With r²SCAN+rVV10, we obtain for trigonal GaSiPS (P3m1) (temp. 600 K) a frequency below which phonons contribute 50% of κL of 78 cm^-1 and a frequency below which phonons contribute 90% of κL of 170 cm^-1.
With HSE06 + spin-orbit coupling, we obtain for triclinic Bi₄MgO₈ (P-1) an intrinsic σ/τ along the most conductive axis at 900 K of 0.00058 ×10¹⁸ per Ω m s, a second-largest eigenvalue of the σ/τ tensor at zero doping and 900 K of 0.00033 ×10¹⁸ per Ω m s and an undoped conductivity-to-relaxation-time ratio in the third most conductive principal direction at 900 K of 0.00018 ×10¹⁸ per Ω m s.
Calculations on holes in Sr2Ca3Sb4 (P21/c) with r²SCAN + spin-orbit coupling (remark: The undoped crystal's own electrons and holes change the coefficient by 10 μV/K or more up to 10¹⁸ per cm³ at 300 K, up to 10²⁰ at 600 K and up to 10²⁰ at 900 K, and the second set's often at heavier doping and lower temperature too. Those values, of which some even have their sign reversed, hang on the gap, and on giving electrons and holes the same relaxation time. r2SCAN usually makes a gap too narrow. HSE06 gives these bands a gap of 0.52 eV) yield a peak thermoelectric power factor per relaxation time at room temperature for a thermopower magnitude of 100 μV/K or more of 8.6 ×10¹⁰ W/(m K² s).
With r²SCAN, we obtain for NiIr7 (Fm-3m) a wavenumber shift per unit pressure of the highest-lying mode of 1.7 cm-1/GPa, a Grüneisen constant of the highest-frequency vibration of 2.83, a minimum mode Grüneisen parameter for frequencies at or above 50 cm-1 of 1.4 and a K0 of 350 GPa.